Computed values

r2SCAN meta-GGA predicts that ScPtGaGe (Cmc21) has a PDOS(EF) of scandium 3d orbitals per eV per atom of Sc of 0.69, a PDOS(EF) of platinum 5d orbitals per eV per atom of Pt of 0.29, a PDOS(EF) of gallium 4s orbitals per eV per atom of Ga of 0.086, a PDOS(EF) of gallium 4p orbitals per eV per atom of Ga of 0.19, a PDOS(EF) of germanium 4s orbitals per eV per atom of Ge of 0.092 and a PDOS(EF) of germanium 4p orbitals per eV per atom of Ge of 0.19.